Simulation summary

Crystal	Symmetry	Theory	ΔH<sub>f</sub> [eV per atom]
AuGeNbO5	P21/c	r2SCAN	-1.86
LaSbS	No. 129	rev-vdW-DF2	-1.67
BiAuO(SO<sub>4</sub>)	No. 14	r2SCAN+rVV10	-1.18
Sc<sub>2</sub>B<sub>3</sub>N<sub>5</sub>	No. 14	r2SCAN	-1.63
Mn3Ir9B4	R3m	r2SCAN	-0.31
Ba<sub>2</sub>NiSeO<sub>6</sub>	No. 166	r2SCAN+U	-1.95
Ag<sub>2</sub>SeO<sub>2</sub>	No. 166	r2SCAN	-0.44
Zn<sub>2</sub>SnSbAsTe	No. 156	r2SCAN+rVV10	-0.22